Formula  Symmetry  System  Theory  Result
CdZnSeTe  R3m  -  SevenNet-0 (machine-learned potential)  volume 29.7 Å^3/atom
Sc4InN5  C2/m  -1% uniaxial strain along [100]  GGA-PBEsol  longest Sc–neighbour distance in the first coordination sphere 2.269 Å; average Poisson strain 0.207 %